Simulation summary

With RPBE//rev-vdW-DF2, we obtain for the reaction CF3C(O)2CHC(CF3)O* + O* → CF3C(O)2CC(CF3)O* + OH* on Ir(100) a reaction barrier referenced to the separately adsorbed reactants of 0.85 eV.
With r2SCAN on HSE06 geometries, we obtain for La substituting for Al neighboring interstitial Cu in α-alumina (charge 0, spin 1/2, about C1 symmetry, nucleus: Al with 6 O at 1.77 to 2.11 Å, 4.08 Å from the atom with the most spin) (remark: this charge is never the stable one; the isotropic part lacks core polarization) a ²⁷Al isotropic hyperfine coupling constant of 33.2 MHz and a ²⁷Al anisotropic hyperfine constant b (A∥ = a + 2b) of 1.54 MHz.
Calculations on the reactant complex of the gas-phase abstraction Al(CH3CH(CH3)O)(CH3)2 + O → Al(CH3C(CH3)O)(CH3)2 + OH (in the S = 1 spin state) with PBE0-D3(BJ)//ωB97X-D3(BJ) (remark: not checked against measurements) yield a H − H(separated reactants) at 298 K of -152.6 kJ mol⁻¹.
Calculations on interstitial H in amorphous In-Al-Zn oxide (In:Al:Zn = 3:1:2) (154-atom sample no. 2) with DFT-r2SCAN (remark: a learned potential made the glass; the activation energy is too high, to judge by measurements on In-Ga-Zn oxides) yield a minimax barrier for long-range diffusion starting at the lowest-energy site, charge state +1 of 1.44 eV.
Calculations on the band of the rock of CH3 bonded to N (mixed with the rock of CH3 bonded to C; the lower in wavenumber of 2 such; 2 modes per cell) at the reacting site after the step Ge-H* + Hf(NEtMe)4 → Ge-NEtMe* + HfH(NEtMe)3 on Ge(100)-(2×1), with one H on each dimer atom (1.3 nm² cell) with DFT-PBEsol (remark: the product may have lower forms) yield an intensity-weighted band centre (harmonic) of 1081 cm^-1.
With harmonic transition-state theory on RPBE//rev-vdW-DF2, we obtain for the Rh(acac)(CO)2* → Rh(CO)2* + acac* step on Rh(111) with 5.1 C2H5 per 100 Å² preadsorbed (1.57 nm² cell, acac: acetylacetonate) (remark: the barrier may be too high, as the path starts above the reactants' lowest state; a lower path may have been missed; may be too fast, as any rise to the separated fragments isn't counted) a log10 of the reactive uptake coefficient at 300 °C, excluding site blocking by the layer of -49.1.
Calculations on the reaction Y-O-H* + SiH(NMe2)3 → Y-O-SiH(NMe2)2* + HNMe2 (next cycle's ligand exchange; following O-H* + YCp3 → O-Y(C5H5)2* + CpH and then O-Y(C5H5)2* + H2O → O-Y(C5H5)(OH)* + CpH and then O-Y(C5H5)(OH)* + H2O → O-Y(OH)2* + CpH; the grafted Y is bonded to three O and one OH of the surface) on α-cristobalite SiO2(101) slab with 4.9 single Si–OH groups per square nanometer of surface (cell area 1.63 nm²) with r2SCAN+rVV10 (remark: a surface group had already gained or lost an atom, unlike in the equation; the reference surface relaxed to a lower form; the starting fragment isn't quite the equation's) yield a saddle-point distance R(H···N) of the bond formed in the reaction of 1.44 Å, a saddle-point distance R(Si···O) of the bond formed in the reaction of 1.76 Å, a TS bond length of the scissile O-H bond of 1.11 Å, a TS bond length of the scissile Si-N bond of 1.93 Å and a TS imaginary frequency (lower bound) of 820 cm^-1.
With DFT-PBEsol, we obtain for the band of the S-H stretch of weakly hydrogen-bonded SH2 bonded to Zn (the 2nd highest in wavenumber of 3 such; one mode per cell) at the reacting site before the step S-H* + SiMe3(NMe2) → S-SiMe3* + HNMe2 on zinc-blende ZnS(110), with one H2S for each top Zn, a third of them split into SH and H (1.2 nm² cell) (remark: not checked against measurements) a surface-normal component of the infrared intensity per cell of 30 km/mol.
With ωB97M-V with measured sublimation enthalpies and rev-vdW-DF2's formation energy of the solid, we obtain for the reaction 9 Cu(acac)2(g) + 18 [Al(CH3)2Cl]2(g) → Cu9Al4(s) + 18 Al(acac)Cl2(g) + 14 Al(CH3)3(g) + 30 CH3(g) (acac: acetylacetonate) (remark: this method missed its lab check) a ΔH_rxn(298 K) of 29.77 eV.
Calculations on AsH3 adsorbed on bare bixbyite In2O3(111) (coverage 0.56 per nm², reacted: split into AsH2 (on O) and H (on O), 1 As-H bond opened) with r2SCAN+rVV10 (remark: not checked against measurements; electrons probably enter the slab's conduction band, so it's sensitive to the cell and method; other products may be lower) yield an energy change on reactive adsorption of the gas-phase molecule (negative if exothermic) of -1.58 eV.
Calculations on Nb((CH3)3CN)(N(CH3)2)3 + N2H4 → Nb((CH3)3CNH)(N(CH3)2)3(NH2NH) (addition, gas phase) with transition-state theory with Eckart tunneling on ωB97M-V//ωB97X-D3(BJ) (remark: not checked against measurements; may be far slower at low pressure) yield a log10 of the per-collision reaction probability at 100 °C in the high-pressure limit of -15.1, a log10 of the per-collision reaction probability at 200 °C in the high-pressure limit of -13.2, a log10 of the per-collision reaction probability at 300 °C in the high-pressure limit of -11.9 and a log10 of the per-collision reaction probability at 400 °C in the high-pressure limit of -10.9.
With HISS, we obtain for a regular O atom near the interface of SiO2 on 4H-SiC(1-100) (2.0 Å into the amorphous SiO2 from interface 1, total charge +1, reaction: among the atoms of H in a bond of the channel, a step that breaks C-H and forms O-H) (remark: one path at one site in one model; a more direct path may be much lower; not checked against measurements) an Ea (forward) of 1.84 eV.
With DFT-r2SCAN, we obtain for an O atom (bonded to 3 In and 1 Zn; to 3 In without the defect; 3.53 Å from the defect) at an O vacancy (charge 0; the missing O was bonded to 2 In and 2 Zn; nearest metals Zn at 1.7 Å, In at 1.8 Å, In at 2.1 Å, Zn at 2.3 Å and Zn at 3.0 Å) in amorphous oxide of In and Zn in the atomic ratio 1:1 (remark: not checked against measurements; a learned potential made the glass; with the core hole its sign may differ) an initial-state contribution to the O 1s binding energy shift from the average over O atoms in the defect-free film of -0.50 eV and an initial-state O 1s core-level shift (CLS) from the same atom's binding energy in the pristine structure of -0.04 eV.
With PBEsol on HSE06 geometries, we obtain for Co on La's site in hexagonal La2O3 (P-3m1) (charge +3, spin 5/2, about Cs symmetry, nucleus: Co with 4 O at 1.79 to 1.83 Å, part of the defect and with the most spin) (remark: a lower, rearranged state exists; not a gapped ground state in this method) a spin-up minus spin-down electron count in the atom's Voronoi cell of 2.921 electrons.
With PBEsol + Landauer transport, we obtain for the (32-52) TB in TaN (WC structure) (remark: the same calculation in r2SCAN missed its lab check on pure metals' clean boundaries; sensitive to the cell, as the crystal has few channels) a RA of 25.6 fΩ m², a mean electron reflection probability of 53.0 % and an areal Landauer conductance of 0.02067 ×10¹⁵ S/m².
Calculations on Al on B's site next to N on B's site in h-BN (P63/mmc) (at the measured lattice, charge -1, spin 1/2, about C1 symmetry, nucleus: N with 2 B at 1.41 Å and 1 Al at 1.80 Å, 3.4 Å from the atom with the most spin) with DD-PBE0 on HSE06 geometries (remark: this charge is never the stable one; a lower, rearranged state exists) yield an a_iso(¹⁴N) of 11.3 MHz, a ¹⁴N anisotropic hyperfine constant b (A∥ = a + 2b) of 2.60 MHz, a ¹⁴N quadrupole coupling constant e²qQ/h of -2.57 MHz and a spin-up minus spin-down electron count in the atom's Voronoi cell of 0.049 electrons.